Simulation summary

compound; space group; case; theory; result
Cs1 In1 O4 Rb1 Sc1; P2/m, No. 10; -; DFT-PBEsol; average electron effective mass 0.35 m_0
ordered In0.125Ga0.875Sb; F-43m, No. 216; -; DFT-HSE06; average electron effective mass 0.03 m_0
Bi1 Ca1 O3; R3, No. 146; at 5 GPa; DFT-PBEsol; total (electronic + ionic) dielectric constant 17.1
Ga5AlN6; Cmmm; -2% biaxial strain in the (001) plane; DFT-r2SCAN; "longest Al–X distance (X = first-shell neighbor) 2.137 Å; εzz (z normal to the (001) plane) 2.060 %"